Formula  Symmetry  System  Method  Remark  Result
orthorhombic Si2N2O  Cmc21, orthorhombic  sinoite structure, axes c < b < a, in shear on (001) along [110], other stresses relaxed  r2SCAN  -  strain along the plane normal under 21% shear -0.9 %; strain along the plane normal under 24.5% shear -1.2 %; strain along the plane normal under 26.2% shear -1.4 %; strain along the plane normal under 28% shear -1.6 %; strain along the plane normal under 28.9% shear -1.8 %; strain along the plane normal under 31.5% shear -2.6 %
BaF2  Fm-3m  fluorite-type structure, in shear on (111) along [11-2], other stresses relaxed  r2SCAN  -  strain along the plane normal under 21% shear 0.3 %; strain along the plane normal under 24.5% shear 0.7 %
cubic Ru  Fm-3m, cubic  under a constant hydrostatic pressure of 4 GPa, in shear on (111) along [11-2], other stresses relaxed, stress and strain counted from the hydrostatic state  r2SCAN  -  strain along the plane normal under 1.4% shear 0.0 %; strain along the plane normal under 3.5% shear 0.1 %; strain along the plane normal under 7% shear 0.2 %
hexagonal CdSe  P63mc, hexagonal  wurtzite structure, in shear on (0001) along [2-1-10], other stresses relaxed  r2SCAN  -  strain along the plane normal under 21% shear -0.3 %; strain along the plane normal under 24.5% shear -0.6 %; strain along the plane normal under 28% shear -0.9 %; strain along the plane normal under 31.5% shear -1.4 %
Ge  Fd-3m  ordered alloy with Ga on 1 of 16 Ge sites, neutral Ge15Ga cell of symmetry F-43m, in shear on (111) along [11-2], other stresses relaxed  r2SCAN  -  strain along the plane normal under 1.4% shear 0.0 %; strain along the plane normal under 3.5% shear -0.1 %; strain along the plane normal under 7% shear 0.0 %; strain along the plane normal under 10.5% shear 0.0 %; strain along the plane normal under 14% shear 0.0 %; strain along the plane normal under 17.5% shear 0.0 %
cubic GaSb  F-43m, cubic  in shear on (111) along [1-10], other stresses relaxed  r2SCAN  -  strain along the plane normal under 1.4% shear 0.0 %; strain along the plane normal under 3.5% shear 0.0 %; strain along the plane normal under 7% shear 0.1 %; strain along the plane normal under 10.5% shear 0.3 %; strain along the plane normal under 14% shear 0.4 %; strain along the plane normal under 17.5% shear 0.5 %
cubic NiAl  Pm-3m, cubic  under a constant hydrostatic tension of 2 GPa, in shear on (110) along [001], other stresses relaxed, stress and strain counted from the hydrostatic state  r2SCAN  past the first instability in r2SCAN  strain along the plane normal under 21% shear 6.4 %; strain along the plane normal under 24.5% shear 7.9 %; strain along the plane normal under 28% shear 9.6 %; strain along the plane normal under 31.5% shear 11.2 %
ScN  Fm-3m  in shear on (111) along [11-2], other stresses relaxed  r2SCAN  past the first instability in r2SCAN  strain along the plane normal under 10.5% shear 0.9 %; strain along the plane normal under 14% shear 1.7 %; strain along the plane normal under 17.5% shear 2.5 %; strain along the plane normal under 21% shear 3.5 %; strain along the plane normal under 24.5% shear 4.6 %; strain along the plane normal under 28% shear 5.8 %
cubic TaC  Fm-3m, cubic  in shear on (001) along [110], other stresses relaxed  r2SCAN  -  strain along the plane normal under 1.4% shear 0.0 %; strain along the plane normal under 3.5% shear 0.0 %; strain along the plane normal under 7% shear 0.1 %; strain along the plane normal under 10.5% shear 0.3 %; strain along the plane normal under 14% shear 0.6 %; strain along the plane normal under 17.5% shear 1.0 %
cubic BAs  F-43m, cubic  in shear on (110) along [001], other stresses relaxed  r2SCAN  -  strain along the plane normal under 21% shear 2.3 %; strain along the plane normal under 23.6% shear 3.6 %; strain along the plane normal under 24.5% shear 4.1 %; strain along the plane normal under 26.2% shear 5.4 %; strain along the plane normal under 28% shear 16.7 %
AlN  F-43m  in shear on (111) along [11-2], other stresses relaxed  r2SCAN  -  strain along the plane normal under 21% shear -0.8 %; strain along the plane normal under 24.5% shear -1.2 %; strain along the plane normal under 28% shear -1.6 %; strain along the plane normal under 31.5% shear -1.9 %; strain along the plane normal under 35% shear -2.3 %; strain along the plane normal under 38.5% shear -2.6 %
cubic Ni3Si  Pm-3m, cubic  L12 structure, in shear on (111) along [11-2], other stresses relaxed  r2SCAN  past the first instability in r2SCAN  strain along the plane normal under 21% shear 2.1 %